{"compound": "Y2MgZn2", "space_group": "P4/mbm", "method": "r²SCAN", "calculated energy band gap [eV]": 0.00}
{"compound": "palladium thiophosphate", "space_group": "P-3m1", "method": "a calculation of effective masses (r2SCAN on HSE06's structure, without spin-orbit coupling)", "smallest principal effective mass of holes [m_0]": 2.34, "largest principal effective mass of holes [m_0]": 2.90, "splitting between the top two valence bands at the VBM [eV]": 0.00, "minimum energy separation to the next conduction band for states near the CBM [eV]": 0.32, "minimum VB1–VB2 splitting over states near the VBM [eV]": 0.00, "r2SCAN mean effective mass m* of the heavier carrier type [m_0]": 2.50}
{"compound": "KScO2", "space_group": "R-3m", "method": "r²SCAN", "D_calc [g/cc]": 3.53, "energy relative to competing phases [meV atom⁻¹]": -108, "E_coh [eV atom⁻¹]": 5.66, "observed": "density = 3.46 g/cm³ (α-NaFeO2 type, powder)"}
{"compound": "SrCaAl4Se8", "space_group": "P422", "method": "r²SCAN", "formation energy from the elements [eV atom⁻¹]": -1.42}
{"compound": "Sc2RhO2", "space_group": "I4/mmm", "method": "GGA-PBEsol", "magnetic moment [μ_B/atom]": 0.00}
{"compound": "CaCd2Sb2", "space_group": "P-3m1", "method": "evGW0", "calculated energy band gap [eV]": 0.74}
{"compound": "CsAu3", "space_group": "R-3m", "system": "wavelength: 633, thickness: 10", "method": "GGA-PBEsol", "lowest principal plasma energy [eV]": 2.28, "intermediate-to-maximum principal plasma frequency ratio": 1, "R at 633 nm [%]": 51, "−Re(ε)/Im(ε) at a wavelength of 633 nm": 0.87, "perceptual lightness L*": 77, "red–green coordinate a*": -5}
{"compound": "stannite Cu2HgSiTe4", "space_group": "I-42m", "method": "r2SCAN+rVV10", "D_calc [g/cc]": 6.53, "energy relative to competing phases [meV atom⁻¹]": -5, "E_coh [eV atom⁻¹]": 3.11, "observed": "density = 6.551 g/cm³ (stannite, 300 K, X-ray)"}